Simulation summary

- BiInO₂ (P6₃/mmc): BEEF-vdW DOS within ~0.2 eV of EF 0.148 states/eV per atom
- AuPrSn (P6₃mc), fixed PrAuGe cell: PBEsol+U (remark: doubtful: the run may have ended in a false, metastable or unconverged electronic or spin state) DOS within ~0.2 eV of EF 1.557 states/eV per atom, spin polarization near EF 84.50 %, largest local magnetic moment (spin contribution) 2.271 μ_B
- PtRuNi2Si2 (P4mm): PBEsol DOS within ~0.2 eV of EF 0.704 states/eV per atom, shear modulus (VRH average) 66.17 GPa, VRH Young's modulus 182.1 GPa, elastic stiffness constant C11 274.8 GPa, elastic stiffness constant C12 238.9 GPa, elastic stiffness constant C13 196.6 GPa
- N₂TaTi (Cmc2₁): HSE06 DOS within ~0.2 eV of EF 0.465 states/eV per atom